Simulation summary

## TaSn$_{3}$S$_{4}$Se$_{4}$ [Pm], two-dimensional (2D) nanosheet, 3-layer slab
HISS results
remark: doubtful
density of states within about 0.2 eV of the Fermi level: 0.176 states/eV per atom

## AgZn4 [I4/m]
r²SCAN results
density of states within about 0.2 eV of the Fermi level: 0.268 states/eV per atom

## Mn2Co4Ga2C, (101) film, about 8 Å thick (on the ordered crystal's own axes), with Ni for the outermost Co
GGA-PBEsol results
density of states within about 0.2 eV of the Fermi level: 0.492 states/eV per atom
spin polarisation near the Fermi level: 4.40 %
largest spin moment on one atom: 2.996 μB

## Sc$_{2}$Ni$_{2}$In(100) [P4/mbm], 3.5 Å thick film
r²SCAN results
remark: doubtful
density of states within about 0.2 eV of the Fermi level: 0.717 states/eV per atom